Computed values

[r²SCAN+rVV10] In_n (n = 2) on O-precovered Ru(0001) (¼ ML O in hcp hollows, 2×2 periodicity), energetically preferred flat adsorption geometry (remark: the slab's magnetism may be an artefact): shortest In-In distance in the cluster = 3.14 angstrom, shortest distance to a surface Ru atom = 2.73 angstrom, Q_Bader of the cluster = 0.88 e, sum of the Hirshfeld spin moments of the cluster atoms = 0.0 Bohr magnetons, cluster adhesion energy referenced to the unrelaxed gas-phase cluster in its supported shape (positive means bound) = 5.04 eV